Simulation summary

Ag2PdF4, (010) film, about 9 Å thick (on the ordered crystal's own axes), with H for the outermost F / LDA / ionisation energy 5.98 eV
ZrO₂, (110) thin film, ca. 7 Å thick, outermost zirconium exchanged for tin / PBEsol / ionisation energy 6.85 eV
BaSe₂O₅ [C2/c, no. 15], isolated sheet, 1L / r2SCAN+D3(BJ) / ionisation energy 6.55 eV
K2TeBr4I2 [C2/m], (001) surface, 12.9 Å film / HSE06 / ionisation energy 6.42 eV